Calculated properties

* LiBaBr3 in Cmcm, orthorhombic: a symmetry test for piezoelectricity magnitude of the longitudinal piezoelectric coefficient d33 along c 0.0 pC/N, highest piezoelectric coupling k² for thickness-longitudinal vibration 0.0 %, maximum longitudinal piezoelectric strain coefficient 0.0 pC/N, maximum longitudinal piezoelectric stress coefficient 0.00 C/m², piezoelectric voltage coefficient g33 along the direction of its maximum 0 mV m/N, hydrostatic piezoelectric coefficient dh 0.0 pC/N
* GaN: r2SCAN, for one domain at 0 K magnitude of the longitudinal piezoelectric coefficient d33 along c 2.5 pC/N
* LiSm3SiS7 in P63, hexagonal: r2SCAN+rVV10, for one domain at 0 K magnitude of the longitudinal piezoelectric coefficient d33 along c 20.8 pC/N
* CaTiSiO5 in C2/c, monoclinic: a symmetry test for piezoelectricity magnitude of the longitudinal piezoelectric coefficient d33 along c 0.0 pC/N, highest piezoelectric coupling k² for thickness-longitudinal vibration 0.0 %, maximum longitudinal piezoelectric strain coefficient 0.0 pC/N, maximum longitudinal piezoelectric stress coefficient 0.00 C/m², maximum e31,f 0.00 C/m², piezoelectric voltage coefficient g33 along the direction of its maximum 0 mV m/N
* Ga2SnSiS6 in P1, triclinic: r2SCAN+rVV10, for one domain at 0 K magnitude of the longitudinal piezoelectric coefficient d33 along c 8.1 pC/N
* LiAgCl2 in Pmn21, orthorhombic: r2SCAN, for one domain at 0 K magnitude of the longitudinal piezoelectric coefficient d33 along c 64.7 pC/N
* YAgTe2 in P-421m, tetragonal: r2SCAN+rVV10, for one domain at 0 K magnitude of the longitudinal piezoelectric coefficient d33 along c 0.0 pC/N
* BaMg(CO3)2 in R-3m: a symmetry test for piezoelectricity magnitude of the longitudinal piezoelectric coefficient d33 along c 0.0 pC/N, highest piezoelectric coupling k² for thickness-longitudinal vibration 0.0 %, maximum longitudinal piezoelectric strain coefficient 0.0 pC/N, maximum longitudinal piezoelectric stress coefficient 0.00 C/m², piezoelectric voltage coefficient g33 along the direction of its maximum 0 mV m/N, hydrostatic piezoelectric coefficient dh 0.0 pC/N
* Sm3NbO7 in C2221, orthorhombic: r2SCAN, for one domain at 0 K magnitude of the longitudinal piezoelectric coefficient d33 along c 0.0 pC/N
* Li2HPO4 in Pmn21, orthorhombic: PBEsol, for one domain at 0 K magnitude of the longitudinal piezoelectric coefficient d33 along c 26.5 pC/N
* Ba(OH)F in Imm2, orthorhombic: r2SCAN+rVV10, for one domain at 0 K magnitude of the longitudinal piezoelectric coefficient d33 along c 1.4 pC/N
* NaZnAsO4 in I-4, tetragonal: PBEsol, for one domain at 0 K magnitude of the longitudinal piezoelectric coefficient d33 along c 0.0 pC/N
* LiAl2Se3I in Cm: PBEsol, for one domain at 0 K magnitude of the longitudinal piezoelectric coefficient d33 along c 0.8 pC/N
* Na3SCl in R3c, rhombohedral: r2SCAN+rVV10, for one domain at 0 K magnitude of the longitudinal piezoelectric coefficient d33 along c 9.2 pC/N
* Bi2ScAlO6 in R3, rhombohedral: r2SCAN, for one domain at 0 K magnitude of the longitudinal piezoelectric coefficient d33 along c 19.5 pC/N
* Ca2ScVO6 in R3: r2SCAN, for one domain at 0 K magnitude of the longitudinal piezoelectric coefficient d33 along c 28.0 pC/N